reaction TiCp2* → Ti(cyclo[CCHCHCHCH])(Cp)* + H* on Si-terminated TiSi(210) (axes b < c < a)
functional: optB88-vdW//rev-vdW-DF2
remark: the same calculation in rev-vdW-DF2 missed its lab check; the surface itself rearranges
activation energy from the adsorbed reactant: 0.60 eV

reaction CH2NH2* → CH2* + NH2* on Al-terminated D0₂₃-ZrAl3(110)
functional: optB88-vdW//rev-vdW-DF2
remark: the same calculation in rev-vdW-DF2 missed its lab check
activation energy from the adsorbed reactant: 1.52 eV